LAK on r2SCAN geometries predicts that an O atom (bonded to 1 In and 2 Ga; 3.76 Å from the defect) at an O vacancy holding one H (charge +1; as H on metal; the missing O was bonded to 1 In, 2 Ga and 1 Zn; nearest metals Ga at 1.8 Å, Zn at 2.2 Å, In at 2.4 Å, Ga at 3.1 Å and Zn at 3.5 Å) in a-In–Ga–Zn–O with cation ratio In:Ga:Zn = 2:3:1 (remark: such values missed their lab check; a learned potential made the glass; includes a lasting rearrangement of the glass) has a quadrupole coupling C_Q of ¹⁷O of 3.14 MHz.
HSE06 (partly with r2SCAN force constants) + T-matrix gives As_Ga in ZnInGaO4 (IGZO) (R3m) (ordered cell, neutral defect) (remark: not checked against measurements; the real, disordered material conducts heat much less well) a lowest resonant phonon-scattering frequency (sharp or broad, from the scattering phase shifts) of 2.0 THz.
HSE06 hybrid DFT gives Y_Al-La_Al in α-aluminium oxide (R-3c) (charge +2, spin 1, about C1 symmetry, nucleus: O with 2 Al at 1.88 to 1.95 Å, 1 O at 2.14 Å, 1 La at 2.22 Å and 1 Y at 2.26 Å, 6.04 Å from the atom with the most spin) a principal ¹⁷O hyperfine value (smallest in size) of -4.14 MHz, a principal ¹⁷O hyperfine value (middle in size) of -4.83 MHz, a principal ¹⁷O hyperfine value (largest in size) of -104 MHz and a core-polarization part of the isotropic ¹⁷O hyperfine coupling of 28.1 MHz.
RPBE on r2SCAN geometries gives interstitial Mo in Ta4N5 (I4/m) (remark: not checked against measurements) a solution energy (against bulk Mo) of 2.24 eV.
BEEF-vdW on rescaled rev-vdW-DF2 geometries predicts that a layer of atomic O on the Si-terminated C49-TiSi2(021) surface (axes a < c < b, 9.8 O atoms/nm²) (remark: the same calculation in rev-vdW-DF2 missed its lab check on pure metals; the real surface would probably be partly covered by its own adatoms; the layer reconstructs the surface, and other reconstructions may be lower) has a mean adsorption energy per O atom (O taken from gaseous H2O minus H2, negative if exothermic) of -1.20 eV.
GGA-PBEsol predicts that monolayer TiOCl2 (NbOI2 type) (in a form with the cell's two metals shifted opposite ways, on its own relaxed lattice) (remark: not checked against measurements) has an energy relative to the polar form of 2.69 meV per 8-atom cell.
HSE06 hybrid DFT gives N_O-C_O in ordered Hf0.5Zr0.5O2 (Pc) (polar orthorhombic phase, Hf and Zr in alternate (001) planes, charge 0, spin 1/2, on the O site with 2 Hf and 2 Zr at a mean 2.19 Å and the O site with 2 Hf and 2 Zr at a mean 2.19 Å, about C1 symmetry, nucleus: O with 2 Zr at 2.03 to 2.18 Å and 1 Hf at 2.10 Å, 2.73 Å from the atom with the most spin) an isotropic ¹⁷O hyperfine coupling a of -8.76 MHz, an axial ¹⁷O hyperfine coupling b (A∥ = a + 2b) of -4.06 MHz, a quadrupole coupling eQVzz/h of ¹⁷O of 1.53 MHz, a field-gradient asymmetry η of 0.36, a net spin on the atom (in its Voronoi cell) of 0.030 electrons and a net s spin on the atom (in its PAW sphere) of 0.001 electrons.
HSE06 on r2SCAN+rVV10 geometries gives heavily As-doped γ-InSe (R3m), [As] = 5.3×10²⁰ cm⁻³ (3.12% of Se sites) (bulk, neutral dopants in a periodic supercell, site with 3 In neighbors below the layer midplane (along z), pristine r2SCAN+rVV10 lattice constants, 3m site symmetry, SOC neglected) (remark: this method missed its lab check; another form is close in energy, and other methods may prefer it) an optical effective mass along c (undoped host with as many holes in rigid bands) of 0.240 m_e and an optical effective mass perpendicular to c (undoped host with as many holes in rigid bands) of 1.33 m_e.
rev-vdW-DF2 gives AlH3(N(CH3)3) adsorbed on Al-terminated γ-TiAl(110) precovered with 3.7 CH3CH(CH3)O per nm² (1.37 nm² cell) (remark: the layer rearranges into a higher form than its reference, and a lower one may exist; it may split as it lands; the search may have missed a lower arrangement of the layer) a net Bader charge on the adsorbate of -1.11 e, a work function change on adsorption of -0.50 eV and a highest harmonic wavenumber of the adsorbate of 3070 cm-1.
harmonic transition-state theory on r2SCAN+rVV10//rev-vdW-DF2 predicts that Si3H8(ads) → SiH3SiHSiH3(ads) + H(ads) on iPr-amd-precovered (1.3 nm⁻²) Ni/Si-terminated NiSi(111) (1.54 nm² cell, iPr-amd: N,N'-diisopropylacetamidinate) (remark: the same calculation in rev-vdW-DF2 missed its lab check on clean surfaces' barriers; an adsorbed state may be short-lived; a lower path, on which other bonds change too, may exist) has a log10 of the backward rate constant in s⁻¹ (300 °C, per site at unit coverages) of -3.1.
DD-PBE0 on HSE06 geometries predicts that Ru_Si in 4H-carborundum (4H polytype, charge -1, spin 1/2, on the hexagonal site of Si, about Cs symmetry, nucleus: C with 4 Si at 1.88 to 1.90 Å, 4.77 Å from the atom with the most spin) has an isotropic ¹³C hyperfine coupling a of 14.3 MHz, an axial ¹³C hyperfine coupling b (A∥ = a + 2b) of 1.15 MHz and a net spin on the atom (in its Voronoi cell) of 0.013 electrons.
r2SCAN meta-GGA predicts that a Zn atom (bonded to 3 O and 1 H; to 4 O without the defect; 1.67 Å from the defect) at interstitial H (charge -1; as H on metal; nearest metals Zn at 1.6 Å, Zn at 1.7 Å, Zn at 2.9 Å, Zn at 3.2 Å and Zn at 3.2 Å) in non-crystalline In-Zn oxide of metal composition In:Zn = 1:5 (remark: not checked against measurements; a learned potential made the glass; usually not the lowest form at this charge; includes a lasting rearrangement of the glass; without the cell's charged background, about 0.2 eV higher per unit of positive charge; with the core hole its sign may differ) has an initial-state Zn 1s binding-energy shift (relative to its element's mean in the defect-free film) of 0.54 eV and an initial-state Zn 1s binding-energy shift (relative to the same atom without the defect) of 0.23 eV.